DFT results

We ran HSE06 hybrid DFT on orthorhombic MoAl in #51 (lattice parameters set to MoPt values) and found that its electronic density of states near the Fermi level (within about 0.2 eV) is 0.469 states/eV per atom and its ⟨v_F⟩ is 5.594 10⁵ m/s.
When tetragonal Al3As2Sb in #119 is calculated with HSEsol (remark: without LO-TO splitting), the ω_max(Γ) is 382 cm^-1.
We ran r2SCAN meta-GGA on Hf3TiCN3 in Pm-3m and found that its electronic density of states near the Fermi level (within about 0.2 eV) is 0.352 states/eV per atom, its Voigt–Reuss–Hill shear modulus is 190.5 GPa, its VRH Young's modulus is 465.4 GPa, its elastic tensor component C11 is 577.8 GPa, its elastic tensor component C12 is 129.1 GPa and its elastic tensor component C44 is 170.7 GPa.
When rhombohedral KYIn2I6 in #146 is calculated with BEEF-vdW, the cell volume per atom is 49.6 Å^3/atom.
We ran GGA-PBEsol on tetragonal TiTaO4 in #109 (remark: without LO-TO splitting) and found that its ω_max(Γ) is 719 cm^-1.
We ran GGA-PBEsol on CaCu2SiS2Se2 in Fmm2 (remark: doubtful: it relaxed to a cell whose proportions differ from the given one's by over 8%) and found that its incompressibility is 65 GPa.
We ran PET-OMat-S (machine-learned potential) on Ti2Pt2SnSi in R3m and found that its E_f is -0.87 eV atom⁻¹.
When PtCuGa in P63/mmc is calculated with r2SCAN meta-GGA, the electronic density of states near the Fermi level (within about 0.2 eV) is 0.277 states/eV per atom.
When triclinic CdB2ZrS3O3 in #1 is calculated with SCAN+rVV10, the E_f is -1.84 eV atom⁻¹.
We ran GGA-PBEsol on hexagonal Ti4ZnInO2 in #187 and found that its cell volume per atom is 13.3 Å^3/atom.
When tetragonal CsAlTe2 in #140 is calculated with GGA-PBEsol, the frequency of the lowest Γ-point optical mode (negative values denote imaginary frequencies) is 43.61 cm^-1, the lattice thermal conductivity (κ_xx + κ_yy + κ_zz)/3 at 300 K is 1.380 W/m-K, the phonon thermal conductivity κ_ph in the plane normal to c at 300 K is 0.658 W/m-K, the phonon thermal conductivity along the c-axis at 300 K is 2.825 W/m-K and the average lattice thermal conductivity of the isotopically pure crystal at 300 K is 1.390 W/m-K.
When tetragonal HfZrMoCo in #99 is calculated with r2SCAN meta-GGA, the density is 10.20 g/cm3, the mean distance to the closest neighbouring atom is 2.807 Å, the cell parameter a is 3.259 Å, the c is 6.508 Å and the mean distance between the cobalt site and the 8 closest atoms is 2.801 Å.
We ran r2SCAN meta-GGA on pseudocubic Si3P4 in #215 and found that its incompressibility is 79 GPa.
When cubic PtCu3 in #221 ((001) plane strained biaxially by +2.4%) is calculated with SevenNet-0 (machine-learned potential), the strain energy is 6.146 meV per atom and the average in-plane normal stress (+ tensile, − compressive) is 2.934 GPa.
When NiAs-type NbS is calculated with HSEsol (remark: without LO-TO splitting), the ω_max(Γ) is 410 cm^-1.
When orthorhombic HfSc3Ir2 in #42 (lattice parameters set to HfSc3Co2 values) is calculated with r2SCAN meta-GGA, the frequency of the lowest Γ-point optical mode (negative values denote imaginary frequencies) is 91.83 cm^-1.
We ran DFT-LDA on cubic ScAgZnAl in #216 ((001) plane strained biaxially by +1%) and found that its ⟨v_F⟩ is 7.843 10⁵ m/s, its strain energy is 0.663 meV per atom and its average in-plane normal stress (+ tensile, − compressive) is 0.871 GPa.
When monoclinic Ni5Ge in #12 is calculated with MACE-MPA-0 (machine-learned potential), the E_f is -0.16 eV atom⁻¹.
Experiment gives TiO2 (anatase, I41/amd) a thermal conductivity of 5.7 W/(m K) (300 nm polycrystalline sputtered film, through-thickness, electrical conductivity below 3 S/m, pulsed light heating thermoreflectance). When anatase TiO2 in I41/amd is calculated with r2SCAN meta-GGA, the lattice thermal conductivity (κ_xx + κ_yy + κ_zz)/3 at 300 K is 11.68 W/m-K and the average lattice thermal conductivity of the isotopically pure crystal at 300 K is 11.73 W/m-K.
When orthorhombic ordered Cd0.25Hg0.5Zn0.25Te0.25S0.75 in #38 is calculated with GGA-PBEsol, the E_f is -0.39 eV atom⁻¹.
When wolframite-type ScNbO4 in P2/c is calculated with PET-OMAD-S (machine-learned potential), the incompressibility is 166 GPa.
We ran vdW-DF3-opt2 on tetragonal TaNb3CN3 in #99 and found that its electronic density of states near the Fermi level (within about 0.2 eV) is 0.412 states/eV per atom.
When CaO (Fm-3m) is measured, the Poisson's ratio is 0.212 (rock salt, 298 K, Hill average of single-crystal constants, ultrasonic pulse), the longitudinal speed of sound is 8.15 km/s (rock salt, polycrystal), the transverse speed of sound is 4.932 km/s (rock salt, 298 K, Hill average of single-crystal constants, ultrasonic pulse) and the Debye temperature is 674.4 K (rock salt, single crystal, 298 K, from elastic constants, Hill average from single-crystal constants). When rocksalt CaO is calculated with GGA-PBEsol, the Poisson's ratio (Voigt–Reuss–Hill average) is 0.219, the longitudinal sound speed in the polycrystalline material is 8.072 km s⁻¹, the S-wave velocity of the polycrystalline material is 4.842 km s⁻¹ and the Debye temperature from elastic constants is 667.8 K.
When Rb2PdOSe in Imm2 (+3.6% shear strain between [010] and [001]) is calculated with rev-vdW-DF2, the strain energy is 0.856 meV per atom and the stress in shear is 0.270 GPa.